Simulation summary

Crystal  Symmetry  System  Method  Remark  Result
L10 FeNi (110) surface  P4/mmm  8.7 Å slab  WC  -  density of states within about 0.2 eV of the Fermi level 0.877 states/eV per atom; spin polarisation near the Fermi level -54.26 %; largest spin moment on one atom 2.905 μB
PdNiGe  P4/nmm  (100) surface, 5.4 Å film  PBEsol  -  density of states within about 0.2 eV of the Fermi level 0.509 states/eV per atom
NbSSe  R3m  isolated sheet, 4-layer  PBE+D3(BJ)  -  density of states within about 0.2 eV of the Fermi level 0.860 states/eV per atom
tantalum monophosphide (11$\bar{2}$0) surface  P$\bar{6}$m2  9.9 Å slab  PBEsol  -  density of states within about 0.2 eV of the Fermi level 0.481 states/eV per atom
Ru$_2$FePb  Fm$\bar{3}$m  -  r2SCAN  doubtful  density of states within about 0.2 eV of the Fermi level 0.489 states/eV per atom; spin polarisation near the Fermi level -1.51 %
ordered W$_{0.5}$Mo$_{0.5}$GeSi (100) surface  C2/m  8.1 Å slab  PBE  -  density of states within about 0.2 eV of the Fermi level 0.667 states/eV per atom
NiAg (11$\bar{2}$0) surface  P$\bar{6}$m2  6.7 Å slab  r2SCAN  doubtful  density of states within about 0.2 eV of the Fermi level 0.684 states/eV per atom; largest spin moment on one atom 0.789 μB
CoNiGeSi (110) surface  Pmm2  4.4 Å slab  LDA  -  density of states within about 0.2 eV of the Fermi level 0.956 states/eV per atom
hexagonal Pd$_2$As  -  -  r2SCAN  -  density of states within about 0.2 eV of the Fermi level 0.532 states/eV per atom
VSe2  P-3m1  sheet, 2 layers  PBE+D3(BJ)  -  density of states within about 0.2 eV of the Fermi level 0.642 states/eV per atom; spin polarisation near the Fermi level -8.06 %; largest spin moment on one atom 0.439 μB
germanium(IV) selenide  P$\bar{3}$m1  isolated sheet, 2-layer  LDA (VWN)  -  density of states within about 0.2 eV of the Fermi level 0.294 states/eV per atom
FeB-type lanthanum monosilicide (001) surface  -  8.9 Å slab  LDA  -  density of states within about 0.2 eV of the Fermi level 0.971 states/eV per atom
RuNiSi$_4$ (101) surface  P4/mmm  12.7 Å slab  PBEsol  doubtful: the cells may differ in a second way, such as a distortion that only some of them made, so their differences needn't come from the stated change  density of states within about 0.2 eV of the Fermi level 0.327 states/eV per atom
HfWC (11$\bar{2}$0) surface  P3m1  7.7 Å slab  PBE  -  density of states within about 0.2 eV of the Fermi level 0.694 states/eV per atom
chromium disulfide (110) surface  I$\bar{4}$2d  7.2 Å slab  PBE  -  density of states within about 0.2 eV of the Fermi level 0.330 states/eV per atom; spin polarisation near the Fermi level 99.99 %; largest spin moment on one atom 2.269 μB
ordered Al$_{0.75}$In$_{0.25}$  I4/mmm  -  LDA  -  density of states within about 0.2 eV of the Fermi level 0.423 states/eV per atom; mean Fermi velocity 14.10 10⁵ m/s
palladium  -  (001) thin film, roughly 10 Å in thickness, outermost Pd sites occupied by Cu  PBE  -  density of states within about 0.2 eV of the Fermi level 1.201 states/eV per atom
CaMn2PAs  P3m1  (11-20) surface, 7.5 Å film  LDA  -  density of states within about 0.2 eV of the Fermi level 0.574 states/eV per atom; spin polarisation near the Fermi level 10.70 %; largest spin moment on one atom 2.463 μB
TiMoC  P3m1  -  PBEsol  -  density of states within about 0.2 eV of the Fermi level 0.644 states/eV per atom; mean Fermi velocity 2.077 10⁵ m/s
AgCuO$_4$ (110) surface  Imma  8.1 Å slab  PBE+D3(BJ)  -  density of states within about 0.2 eV of the Fermi level 0.892 states/eV per atom
SnBi  -  (001) thin film, roughly 10 Å in thickness, outermost Sn sites occupied by Ga  LDA  -  density of states within about 0.2 eV of the Fermi level 0.475 states/eV per atom
Pt$_2$Ni$_3$Cu (001) surface  P2/m  6.2 Å slab  PBEsol  -  density of states within about 0.2 eV of the Fermi level 2.268 states/eV per atom
NbVC (11$\bar{2}$0) surface  P3m1  7.6 Å slab  LDA  -  density of states within about 0.2 eV of the Fermi level 0.789 states/eV per atom
RuCuAl$_4$ (101) surface  P4/mmm  10.0 Å slab  r2SCAN  doubtful  density of states within about 0.2 eV of the Fermi level 0.453 states/eV per atom